Calculated properties

According to DFT-r2SCAN, O interstitial in an amorphous In-Ga mixed oxide (In:Ga = 2:1 by moles of metal) (at a site where it rests at charge 0 as a peroxide ion, with O bonded to In at 2.18 Å, In at 2.23 Å, In at 2.26 Å, and O bonded to In at 2.17 Å, In at 2.43 Å, In at 2.56 Å) (remark: a learned potential made the glass; not checked against measurements, and a related check on crystals missed; the RPA puts such levels lower in energy; one site in one model) has a transition level below conduction band (0/-2) of 0.81 eV.